Calculated properties

wurtzite gallium(III) nitride (space group P6₃mc, no. 186), Mn_Ga-V_Ga associate, net spin 5 μB at charge 0 and 4 μB at charge -1 by r²SCAN (remark: the spin is unsure; a lower electronic state was found; such barriers missed their lab check, and real ones can be far lower) -> Marcus barrier for electron capture in charge state 0 0.73 eV, Eb,p (classical, CC diagram, q = -1 before capture) 0.28 eV, Marcus-theory energy barrier to hole capture, initial charge -1 0.24 eV
c-elemental silicon, In_Si-V_Si associate, net spin 1 μB at charge 0 and 2 μB at charge -1 by DD-r2SCAN (remark: it has rearranged away from the named sites; the spin is unsure; other motions may carry the capture; such barriers missed their lab check, and real ones can be far lower) -> Marcus-theory energy barrier to hole capture, initial charge -1 2.28 eV
zinc blende Si₀.₅Ge₀.₅, Y_Si center, an ordered alloy, net spin 0 μB at charge +1 and 1 μB at charge 0 by HISS (remark: one vibration describes it poorly; from an extrapolated curve; such barriers missed their lab check, and real ones can be far lower) -> Marcus-theory energy barrier to hole capture, initial charge 0 0.02 eV
wurtzite AlN (space group P63mc), Be on Al's site next to a vacancy of Al, net spin 0 μB at charge -2 and 1 μB at charge -3 by DD-r2SCAN (remark: the spin is unsure; may be a broken-symmetry spin state; the pair isn't bound at some charges; other motions may carry the capture; such barriers missed their lab check, and real ones can be far lower) -> Marcus barrier for electron capture in charge state -2 1.70 eV
β-gallia (space group C2/m, no. 12), V_O center, on the O site with 3 Ga neighbours at a mean 1.87 Å, net spin 1 μB at charge +1 and 0 μB at charge 0, in a metastable form at charge +1 by r²SCAN (remark: one charge is never the lowest (negative U); the host also self-traps holes; such barriers missed their lab check, and real ones can be far lower) -> Marcus-theory energy barrier to hole capture, initial charge 0 0.00 eV
low quartz (silicon dioxide), Mg_Si-Hᵢ associate, net spin 0 μB at charge +1 and 1 μB at charge 0, in a metastable form at charge +1 by HISS (remark: it has rearranged away from the named sites; a lower electronic state was found; one vibration describes it poorly; such barriers missed their lab check, and real ones can be far lower) -> Marcus barrier for electron capture in charge state +1 0.28 eV, Eb,p (classical, CC diagram, q = 0 before capture) 1.09 eV, Marcus-theory energy barrier to hole capture, initial charge 0 0.33 eV
α-aluminium oxide (space group R3̄c, no. 167), Cᵢ center, net spin 0 μB at charge +4 and 1 μB at charge +3, in a metastable form at charge +4 by r²SCAN (remark: the same atoms are lower as another defect; an unsure charge correction; such barriers missed their lab check, and real ones can be far lower) -> Marcus barrier for electron capture in charge state +4 2.05 eV, Eb,p (classical, CC diagram, q = +3 before capture) 0.15 eV, Marcus-theory energy barrier to hole capture, initial charge +3 0.15 eV
monoclinic HfO2 (space group P21/c), Mn on Hf's site, net spin 5 μB at charge +2 and 4 μB at charge +1 by HSE (remark: the spin is unsure; the host also self-traps holes; from an extrapolated curve; such barriers missed their lab check, and real ones can be far lower) -> Marcus-theory energy barrier to hole capture, initial charge +1 0.12 eV